r2SCAN meta-GGA predicts that VMo3B4 (Cmc2_1, no. 36) (Cmc21-type order, 40% pairs of dissimilar atoms) has a ρ of 7.916 g cm⁻³, a mean NN distance of 2.046 Å, an a-axis lattice constant of 6.114 Å, a lattice constant b of 8.955 Å and a length of lattice vector c of 5.855 Å.
r2SCAN+SOC gives Sc5GeSeS4 (C2/m, no. 12) ((010) biaxial strain, ε = +1.2%) an electronic density of states near the Fermi level (within about 0.4 eV) of 0.227 states/eV per atom.
TASK gives BaAlGeH (P3m1, no. 156) (uniaxially strained by +1.5% along [0001]) an average electron effective mass of 0.45 mₑ.
BLYP predicts that MgSn3N4 (Pm-3m, no. 221) has an electronic density of states near the Fermi level (within about 0.2 eV) of 0.212 states/eV per atom, a Hill-averaged shear modulus G_H of 81.34 GPa, a Hill Young's modulus E_H of 201.8 GPa, a second-order elastic constant C11 of 208.9 GPa, a second-order elastic constant C12 of 90.12 GPa and a second-order elastic constant C44 of 100.4 GPa.
rMGGAC predicts that AgInSb (R3m, no. 160) has an electronic density of states near the Fermi level (within about 0.2 eV) of 0.361 states/eV per atom and a ⟨v_F⟩ of 11.39 10⁵ m/s.
r2SCAN meta-GGA predicts that Fr2KGaCl6 (Fm-3m, no. 225) has a calculated direct band gap of 3.973 eV.
MS-PBEl predicts that Y3Au2Ag3 (P-62m, no. 189) (uniaxially strained by +2% along [11-20]) has a calculated VBM–CBM gap of 0.00 eV.
GGA-PBEsol predicts that V2CrSi6 (C222, no. 21) ((100) biaxial strain, ε = +3%) has a calculated VBM–CBM gap of 0.00 eV.
PET-MAD-S 1.6 (machine-learned potential) gives Ag2CdSnS2Se2 (P1, no. 1) a Hill-averaged shear modulus G_H of 8.88 GPa, a Hill Young's modulus E_H of 23.96 GPa, a highest zone-center phonon frequency of the computed cell of 331.9 cm⁻¹, a relative energy vs. Fmm2 ordering of 83.70 meV/atom, a Poisson's ratio (Hill) of 0.349 and a polycrystalline P-wave velocity of 2.703 km/s.
MACE-MPA-0 (machine-learned potential) gives Ta2Se (C2/m, no. 12) a formation energy per atom of -0.44 eV atom⁻¹.
r2SCAN meta-GGA predicts that InN (P6_3/mmc, no. 194) has an energy per atom referenced to the R3m structure of 348.5 meV/atom.
HSE06 hybrid DFT predicts that Ga4AlB3Sb8 (Pmm2, no. 25) has a calculated VBM–CBM gap of 0.41 eV.